First-principles data

compound	space group	system	theory	remark	result
IrLiMnO₆	No. 149	-	PET-OMat-S (machine-learned potential)	-	lowest optical-branch frequency at the BZ center (negative for an imaginary mode) 167.1 cm-1
MnGe	P6/mmm	-	MACE-MPA-0 (machine-learned potential)	-	volume per atom 15 Å^3/atom
Ag₂CuS₄Si	No. 82	V_{Ag}⁰ (site 1 of 2), 32-site supercell, all Δμ = 0 relative to the elemental phases	DFT-LDA	doubtful: it includes the strain energy of another functional's geometry	formation energy 1.2 eV
As₂Pd₇Sb₂Zn	No. 12	In_{Zn}, substitution level 1/4	HSE06 hybrid DFT	-	ΔE_sub -0.7 eV
MgPt2In	I4/mmm	(100) surface, 6.2 Å film	r²SCAN+rVV10	-	surface energy per unit area 1.5 J/m^2
O₄PtRb₃	No. 139	Rbᵢ⁰, 32 atoms per supercell	r²SCAN+D3(BJ)	-	average DOS within approximately ±0.4 eV of the Fermi level 0.907 states/eV per atom
InAlPSb	P21/m	neutral Al vacancy, 32-atom cell	DFT (PBEsol)	-	average DOS within approximately ±0.4 eV of the Fermi level 0.371 states/eV per atom
AgPd₄(001)	No. 71	slab thickness = 13.8 Å	r2SCAN meta-GGA	-	average DOS within approximately ±0.2 eV of the Fermi level 1.661 states/eV per atom
Hf₅N₄	No. 87	-	BEEF-vdW	doubtful: it includes the strain energy of another functional's geometry	E_form -1.5 eV per atom
CMn₂SiZr	No. 63	Ti_{Mn}, substitution level 1/12	N12	-	average DOS within approximately ±0.4 eV of the Fermi level 0.731 states/eV per atom; near-E_F spin polarization -2.95 %; total magnetic moment per cell 8.786 μ_B; largest atomic spin magnetic moment 1.058 μ_B
Pd3Ni7	C2/m	(100) surface, 12.7 Å film	HSE03	-	computed bandgap 0.0 eV
Se₂Te	No. 5	free-standing 2D crystal, 5-layer	SCAN+rVV10	doubtful	electron effective mass m* 0.49 m_e
Co₃Zn	No. 187	-	DFT-LDA	-	E_form 0.0 eV per atom
gallium diiodide(100)	No. 5	slab thickness = 8.2 Å	r²SCAN+rVV10	-	surface energy per unit area 0.1 J/m^2
ClF₃Sn₂	No. 198	V_{Cl}⁰, 24-site supercell, all Δμ = 0 relative to the elemental phases	HSE06 hybrid DFT	-	formation energy 3.6 eV
Ba₃Nb₂O₉Sc	No. 164	-	DFT (PBEsol)	-	average DOS within approximately ±0.4 eV of the Fermi level 0.204 states/eV per atom
Au₄MgScZn₂	No. 166	-	r2SCAN meta-GGA	-	average DOS within approximately ±0.4 eV of the Fermi level 0.331 states/eV per atom
Al₅As₂PSb₂	No. 8	-	DFT (PBEsol)	-	volumetric mass density 3.754 g/cm³; mean nearest-neighbour (NN) spacing 2.472 Å; lattice parameter a 21.41 Å; b-axis lattice constant 4.123 Å; cell parameter along the c axis 5.822 Å; conventional unit-cell parameter β 105.8 °
AtLaNiO₆	No. 149	Hᵢ⁰, 27 atoms per supercell	r2SCAN meta-GGA	doubtful	largest atomic spin magnetic moment 0.624 μ_B
CdPb₄S₃Se₂	No. 107	-	PET-MAD-S 1.6 (machine-learned potential)	without LO-TO splitting	highest phonon wavenumber at q = 0 (without LO–TO splitting) 223 cm-1
GaLa₅Ru₂	No. 69	Zn_{Ga}, substitution level 1/4	DFT (PBEsol)	-	lattice parameter a 11.04 Å; b-axis lattice constant 11.05 Å; cell parameter along the c axis 13.73 Å; average bond length at the dopant site (10 nearest neighbors) 3.352 Å; volumetric strain based on volume per atom 0.101 %
AsLiSn(101̄1)	No. 166	slab thickness = 7.2 Å	GAM	-	EA 3.4 eV
RhSi₃Y₂	No. 194	Zr_{Y} (next to 12 Si), substitution level 1/8	HSE06 hybrid DFT	doubtful: it includes the strain energy of another functional's geometry	ΔE_sub 0.5 eV
IrRh2CoAl4	R-3m	-	PBEsol+DMFT	-	maximum dynamically screened moment of a d shell in the paramagnetic state 0.267 μ_B; highest instantaneous on-site magnetic moment of the d electrons 1.368 μ_B; ratio of the quasiparticle effective mass to the band mass 1.286